{"formula": "Si-H bond cleavage in Si(SiH3)3-H (Si cluster model) by aqueous F⁻", "case": "6 added explicit waters, c(etchant) = 1 mol/L, along the associative path", "xc": "ωB97M-V/SMD//B3LYP-D4", "remark": "this method missed its lab check", "Gibbs energy of the reactant complex relative to the separated reactants (25 °C) [kJ/mol]": 21.9, "Gibbs energy of the first transition state relative to the separated reactants (Si-F forms, 25 °C) [kJ/mol]": 55.5, "Gibbs energy of the intermediate relative to the separated reactants (adduct, 25 °C) [kJ/mol]": 52.2, "Gibbs energy of the second transition state relative to the separated reactants (Si-H breaks and H transfer, 25 °C) [kJ/mol]": 117.4, "Gibbs energy of the product complex relative to the separated reactants (25 °C) [kJ/mol]": -3.0}
{"formula": "HCl-mediated oxidation of the Ge-H linkage of cluster GeH2(GeH3)-H (Ge model) by H2O2 in H2O", "case": "3 extra waters included explicitly, relative to the preassociated etchant at 1 M, single-step oxidation path", "xc": "LC-ωPBE-D3(BJ)/SMD//B3LYP-D4", "remark": "this method missed its lab check", "Gibbs energy of the reactant complex relative to the separated reactants (25 °C) [kJ/mol]": 22.2, "Gibbs energy of the transition state relative to the separated reactants (Ge-O forms, H-O forms, Ge-H breaks and O-O breaks, 25 °C) [kJ/mol]": 149.3, "Gibbs energy of the product complex relative to the separated reactants (25 °C) [kJ/mol]": -356.6}
{"formula": "aqueous cleavage of the Ti-N bond of Ti(OOH)(OH)2-NHTi(OH)3 (a cluster model of titanium nitride in peroxide) by HF", "case": "with 3 extra explicit water molecules and 1 M etchant, route where the new group first attaches to the metal", "xc": "PBE0-D3(BJ)/SMD//B3LYP-D4", "remark": "this method missed its lab check; includes the metal's uptake of water; the metal may hold too few waters; forms with a further bridge, which can be much lower, were left out", "Gibbs energy of the reactant complex relative to the separated reactants (25 °C) [kJ/mol]": -9.5, "Gibbs energy of the first transition state relative to the separated reactants (Ti-F forms, 25 °C) [kJ/mol]": 12.7, "Gibbs energy of the intermediate relative to the separated reactants (with the bond whole and a new group other than water on the metal, 25 °C) [kJ/mol]": -18.4, "Gibbs energy of the second transition state relative to the separated reactants (Ti-N breaks, 25 °C) [kJ/mol]": -11.1, "Gibbs energy of the product complex relative to the separated reactants (25 °C) [kJ/mol]": -109.8}
{"formula": "water-induced Si–Si bond scission in the Si(SiH3)F2-SiH3 cluster model of silicon in aqueous solution", "case": "no additional explicit waters, 1 M etchant, direct pathway without adduct formation", "xc": "PBE0-D3(BJ)/SMD//B3LYP-D4", "remark": "this method missed its lab check", "Gibbs energy of the reactant complex relative to the separated reactants (25 °C) [kJ/mol]": 14.5, "Gibbs energy of the transition state relative to the separated reactants (Si-O forms, Si-Si breaks and H transfer, 25 °C) [kJ/mol]": 137.9, "Gibbs energy of the product complex relative to the separated reactants (25 °C) [kJ/mol]": -86.6}
{"formula": "the aqueous cleavage of the Si-O bond of Si(CH3)F2-OSiH3 (a cluster model of a low-k organosilicate) by H3PO4", "case": "3 further explicit waters, etchant at 1 mol/L, associative path", "xc": "LC-ωPBE-D3(BJ)/SMD//B3LYP-D4", "remark": "this method missed its lab check", "Gibbs energy of the reactant complex relative to the separated reactants (25 °C) [kJ/mol]": 31.2, "Gibbs energy of the first transition state relative to the separated reactants (Si-O forms, 25 °C) [kJ/mol]": 55.4, "Gibbs energy of the first intermediate relative to the separated reactants (adduct, 25 °C) [kJ/mol]": 48.7, "Gibbs energy of the second transition state relative to the separated reactants (H transfer, 25 °C) [kJ/mol]": 64.8, "Gibbs energy of the second intermediate relative to the separated reactants (adduct, 25 °C) [kJ/mol]": 61.1, "Gibbs energy of the product complex relative to the separated reactants (25 °C) [kJ/mol]": 36.2}
{"formula": "Si-Si bond cleavage in SiH2(OH)-SiH3 (a cluster model of silicon) by NH2O⁻ in aqueous solution", "case": "3 added explicit waters, c(etchant) = 1 mol/L, along the associative path", "xc": "ωB97M-V/SMD//B3LYP-D4", "remark": "this method missed its lab check", "Gibbs energy of the reactant complex relative to the separated reactants (25 °C) [kJ/mol]": -17.4, "Gibbs energy of the first transition state relative to the separated reactants (Si-O forms, 25 °C) [kJ/mol]": 9.7, "Gibbs energy of the first intermediate relative to the separated reactants (adduct, 25 °C) [kJ/mol]": -14.5, "Gibbs energy of the second transition state relative to the separated reactants (Si-Si breaks, 25 °C) [kJ/mol]": 7.4, "Gibbs energy of the second intermediate relative to the separated reactants (with the bond broken and a new group on the center, 25 °C) [kJ/mol]": -12.3, "Gibbs energy of the third transition state relative to the separated reactants (H transfer, 25 °C) [kJ/mol]": -7.5}
{"formula": "aqueous-phase scission of the Si-O linkage by H3PO4 in the Si(CH3)(OH)2-OSiH3 cluster representing a low-κ SiCOH dielectric", "case": "6 added explicit waters, c(etchant) = 1 mol/L, along the associative path", "xc": "r2SCAN-D4/SMD//B3LYP-D4", "remark": "this method missed its lab check", "Gibbs energy of the reactant complex relative to the separated reactants (25 °C) [kJ/mol]": 6.3, "Gibbs energy of the first transition state relative to the separated reactants (Si-O forms and 2 H transfers, 25 °C) [kJ/mol]": 63.4, "Gibbs energy of the second transition state relative to the separated reactants (Si-O breaks, 25 °C) [kJ/mol]": 68.4, "Gibbs energy of the product complex relative to the separated reactants (25 °C) [kJ/mol]": 24.1}
{"formula": "cleavage of Si-O in Si(GeH3)3-OH by OH⁻ in water, Si(GeH3)3-OH being a cluster model of SiGe", "case": "3 added explicit waters, c(etchant) = 1 mol/L, along the associative path", "xc": "PBE0-D3(BJ)/SMD//B3LYP-D4", "remark": "this method missed its lab check", "Gibbs energy of the reactant complex relative to the separated reactants (25 °C) [kJ/mol]": -18.0, "Gibbs energy of the first transition state relative to the separated reactants (Si-O forms and H transfer, 25 °C) [kJ/mol]": 39.1, "Gibbs energy of the intermediate relative to the separated reactants (adduct, 25 °C) [kJ/mol]": 11.1, "Gibbs energy of the second transition state relative to the separated reactants (Si-O breaks and H transfer, 25 °C) [kJ/mol]": 44.1, "Gibbs energy of the product complex relative to the separated reactants (25 °C) [kJ/mol]": -17.6}
{"formula": "the aqueous oxidation of the Si-C bond of Si(OH)F2-CH2SiH3 (a cluster model of SiC or SiCO) by H2SO5", "case": "3 further explicit waters, etchant at 1 mol/L, its parts already together, multistep oxidation", "xc": "ωB97M-V/C-PCM//B3LYP-D4", "remark": "this method missed its lab check", "Gibbs energy of the reactant complex relative to the separated reactants (25 °C) [kJ/mol]": 18.8, "Gibbs energy of the intermediate relative to the separated reactants (adduct, 25 °C) [kJ/mol]": 78.6, "Gibbs energy of the product complex relative to the separated reactants (25 °C) [kJ/mol]": -304.2}
{"formula": "oxidation of the Si–H bond in the silicon cluster model Si(SiH3)3–H by HO2⁻ in aqueous solution", "case": "explicit solvation by 4 extra waters, 1 molar etchant, oxidation in more than one elementary step", "xc": "r2SCAN-D4/SMD//B3LYP-D4", "remark": "this method missed its lab check", "Gibbs energy of the reactant complex relative to the separated reactants (25 °C) [kJ/mol]": 29.9, "Gibbs energy of the first transition state relative to the separated reactants (Si-O forms, 25 °C) [kJ/mol]": 38.6, "Gibbs energy of the intermediate relative to the separated reactants (adduct, 25 °C) [kJ/mol]": 26.3, "Gibbs energy of the second transition state relative to the separated reactants (H-O forms, Si-H breaks and O-O breaks, 25 °C) [kJ/mol]": 51.6, "Gibbs energy of the product complex relative to the separated reactants (25 °C) [kJ/mol]": -401.4}
{"formula": "aqueous cleavage of the Si-O bond of SiF-O at a bridgehead of the cage Si(OSiH2O)3SiH (a cluster model of SiO2) by HF2⁻", "case": "3 added explicit waters, c(etchant) = 1 mol/L, along the associative path", "xc": "ωB97M-V/SMD//B3LYP-D4", "remark": "this method missed its lab check", "Gibbs energy of the reactant complex relative to the separated reactants (25 °C) [kJ/mol]": 25.8, "Gibbs energy of the first transition state relative to the separated reactants (Si-F forms, 25 °C) [kJ/mol]": 42.2, "Gibbs energy of the intermediate relative to the separated reactants (adduct, 25 °C) [kJ/mol]": 13.8, "Gibbs energy of the second transition state relative to the separated reactants (Si-O breaks and H transfer, 25 °C) [kJ/mol]": 35.2, "Gibbs energy of the product complex relative to the separated reactants (25 °C) [kJ/mol]": -21.1}
{"formula": "the aqueous cleavage of the Mo-O bond of MoO2(OH)-OMoO2OH (a cluster model of MoO3) by H2O2 (keeping its O-O bond)", "case": "3 further explicit waters, etchant at 1 mol/L, a path on which the metal first binds the new group", "xc": "LC-ωPBE-D3(BJ)/SMD//B3LYP-D4", "remark": "this method missed its lab check; includes the metal's uptake of water; the metal may hold too few waters; forms with a further bridge, which can be much lower, were left out", "Gibbs energy of the reactant complex relative to the separated reactants (25 °C) [kJ/mol]": 1.0, "Gibbs energy of the first transition state relative to the separated reactants (Mo-O forms, 25 °C) [kJ/mol]": 21.5, "Gibbs energy of the first intermediate relative to the separated reactants (with the bond whole and a new group other than water on the metal, 25 °C) [kJ/mol]": 5.4, "Gibbs energy of the second intermediate relative to the separated reactants (with the bond whole and a new group other than water on the metal, 25 °C) [kJ/mol]": -14.1, "Gibbs energy of the third transition state relative to the separated reactants (H transfer, 25 °C) [kJ/mol]": 20.2}
{"formula": "aqueous Si-O scission with H3PO4 as the etching species (Si(OH)2F-OSiH3 cluster for SiO2)", "case": "associative path, 1 extra explicit water, 1 M etchant", "xc": "ωB97M-V/C-PCM//B3LYP-D4", "remark": "this method missed its lab check", "Gibbs energy of the reactant complex relative to the separated reactants (25 °C) [kJ/mol]": 13.3, "Gibbs energy of the first transition state relative to the separated reactants (Si-O forms, 25 °C) [kJ/mol]": 26.3, "Gibbs energy of the first intermediate relative to the separated reactants (adduct, 25 °C) [kJ/mol]": 19.2, "Gibbs energy of the second transition state relative to the separated reactants (H transfer, 25 °C) [kJ/mol]": 60.8, "Gibbs energy of the second intermediate relative to the separated reactants (adduct, 25 °C) [kJ/mol]": 50.2, "Gibbs energy of the product complex relative to the separated reactants (25 °C) [kJ/mol]": 39.7}
{"formula": "the aqueous cleavage of the Si-O bond of SiF3-OSi(OH)3 (a cluster model of SiO2) by OH⁻", "case": "4 further explicit waters, etchant at 1 mol/L, associative path", "xc": "PBE0-D3(BJ)/SMD//B3LYP-D4", "remark": "this method missed its lab check", "Gibbs energy of the reactant complex relative to the separated reactants (25 °C) [kJ/mol]": -33.2, "Gibbs energy of the first intermediate relative to the separated reactants (adduct, 25 °C) [kJ/mol]": -31.2, "Gibbs energy of the second transition state relative to the separated reactants (2 H transfers, 25 °C) [kJ/mol]": -36.0, "Gibbs energy of the second intermediate relative to the separated reactants (adduct, 25 °C) [kJ/mol]": -83.6, "Gibbs energy of the third transition state relative to the separated reactants (Si-O forms, 25 °C) [kJ/mol]": -45.3, "Gibbs energy of the third intermediate relative to the separated reactants (adduct, 25 °C) [kJ/mol]": -50.1}
{"formula": "the aqueous cleavage of the Si-O bond of Si(OH)3-OPO(OH)2 (a cluster model of phosphosilicate glass) by water (helped by NH3)", "case": "3 further explicit waters, etchant at 1 mol/L, associative path", "xc": "ωB97M-V/C-PCM//B3LYP-D4", "remark": "this method missed its lab check", "Gibbs energy of the reactant complex relative to the separated reactants (25 °C) [kJ/mol]": -54.8, "Gibbs energy of the first transition state relative to the separated reactants (Si-O forms and H transfer, 25 °C) [kJ/mol]": -10.4, "Gibbs energy of the intermediate relative to the separated reactants (adduct, 25 °C) [kJ/mol]": -18.7, "Gibbs energy of the product complex relative to the separated reactants (25 °C) [kJ/mol]": -50.1}
{"formula": "the aqueous cleavage of the Al-O bond of Al(OH)F(H2O)-OAl(OH)2(H2O) (a cluster model of Al2O3) by HF2⁻", "case": "3 further explicit waters, etchant at 1 mol/L, a path on which the metal first binds the new group", "xc": "PBE0-D3(BJ)/SMD//B3LYP-D4", "remark": "this method missed its lab check; includes the metal's uptake of water; the metal may hold too few waters; forms with a further bridge, which can be much lower, were left out", "Gibbs energy of the reactant complex relative to the separated reactants (25 °C) [kJ/mol]": -20.0, "Gibbs energy of the first transition state relative to the separated reactants (Al-F forms, 25 °C) [kJ/mol]": 8.5}